Task: estimate the r2SCAN molecular dynamics result for the Si knock-on in hexagonal CSi (P63mc, hexagonal) (4H, one of the inequivalent lattice sites of the polytype, 4 bonded C neighbours, 192-atom cell, T = 0 K, recoil direction ≈3° off [11-20], 37° off the direction to a bonded neighbour, passing 0.2 Å from the Si atom 3.1 Å ahead, one MD run with a 56.3 eV recoil).
Answer: number of surviving C vacancies 1, number of surviving Si vacancies 0.00, residual misplaced atom count (interstitial, shifted or anti-site) 2, number of atoms relocated to another lattice site of their own species 0.00 and final displacement of the primary knock-on atom 0.1 Å